DFT results

| Crystal | Case | Theory | Result |
|---|---|---|---|
| complex formed by MoBr4 and SiH3N(CH3)2 in the gas phase before they exchange ligands to produce Mo(N(CH3)2)Br3 and SiH3Br | spin triplet | ωB97X-D3(BJ) | Mo-Br distance (bond that the reaction breaks) 2.40 Å; Mo-Br Mayer bond order (bond that the reaction breaks) 1.07; Si-N distance (bond that the reaction breaks) 1.81 Å; Si-N Mayer bond order (bond that the reaction breaks) 0.82; Mo-N distance (bond that the reaction forms) 2.33 Å; Mo-N Mayer bond order (bond that the reaction forms) 0.35 |
| an intermediate of the gas-phase reaction MoO2Br2 + Si(OH)3(Si(OH)3) → MoO2(Si(OH)3)Br + SiBr(OH)3 | singlet, whose only reacting bonds are the old Si-Si and the new Si-Br, off the path; second reactant: a molecular model of an oxygen vacancy, which is an Si-Si bond; surface modeled: silica | ωB97X-D3(BJ) | Mo-Br distance (bond that the reaction breaks) 5.02 Å; Mo-Br Mayer bond order (bond that the reaction breaks) 0.00; Si-Si distance (bond that the reaction breaks) 2.29 Å; Si-Si Mayer bond order (bond that the reaction breaks) 0.88; Mo-Si distance (bond that the reaction forms) 3.61 Å; Mo-Si Mayer bond order (bond that the reaction forms) 0.00 |